DFT results

## Te-substituted AlN (P63mc, N-site dopant fraction 2.78%, dopant concentration 1.3×10²¹ cm⁻³), periodic array of neutral dopants, at the undoped r2SCAN lattice, site symmetry m, no spin-orbit coupling
r²SCAN results
remark: not checked against measurements; the valence band edge is ill-defined
calculated band centre of the minority-spin Te p impurity band in the band gap above the VBM: 0.56 eV
calculated lower edge of the minority-spin Te p in-gap level relative to the valence band maximum: 0.31 eV
calculated top of the minority-spin-channel Te p defect band in the gap, referenced to the VBM: 1.02 eV
percent occupancy of the minority-spin Te p level in the forbidden gap: 100 %
Te character of the minority-spin Te p level in the band gap: 41 %